{"formula": "rhombohedral Ag3SbSe3", "sg": "R3c, #161", "case": "constrained to the Ag3SbS3 lattice", "xc": "hybrid DFT (HSE06)", "calculated smallest direct gap [eV]": 1.570}
{"formula": "CsNa2RhCl6", "sg": "R-3", "case": "at 6 GPa", "xc": "hybrid DFT (HSE06)", "calculated smallest direct gap [eV]": 3.826}
{"formula": "rhombohedral Mg4SnSe2Te3", "sg": "R3m, #160", "xc": "hybrid DFT (HSE06)", "calculated smallest direct gap [eV]": 1.534}
{"formula": "Pb3SSe2", "sg": "C2/c", "xc": "optB88-vdW", "calculated smallest direct gap [eV]": 0.611}
{"formula": "monoclinic PbBiF5", "sg": "C2/c, #15", "xc": "WC", "calculated smallest direct gap [eV]": 3.298}
{"formula": "monoclinic Ca5B3O9F", "sg": "Cm, #8", "case": "uniaxial strain ε = +0.75% along [010]", "xc": "MVS", "calculated smallest direct gap [eV]": 5.219}
{"formula": "InAl2PAs2", "sg": "Cm", "xc": "HISS", "calculated smallest direct gap [eV]": 2.235}
{"formula": "TiHfO4", "sg": "I41/a", "xc": "MS1", "calculated smallest direct gap [eV]": 3.779}
{"formula": "tetragonal Zr2Ni2AlSb", "sg": "I-42d, #122", "xc": "hybrid DFT (HSE06)", "calculated smallest direct gap [eV]": 0.752}
{"formula": "tetragonal GaB2N2P", "sg": "I-4m2, #119", "case": "pressure: 3 GPa", "xc": "M08-HX", "calculated smallest direct gap [eV]": 4.631}
{"formula": "tetragonal BaMgAsBr", "sg": "P4/nmm, #129", "case": "(110)-plane biaxial strain: -1%", "xc": "MS2", "calculated smallest direct gap [eV]": 1.587}
{"formula": "graphane (CH)", "sg": "P-3m1, #164", "xc": "hybrid DFT (HSE06)", "calculated smallest direct gap [eV]": 4.920}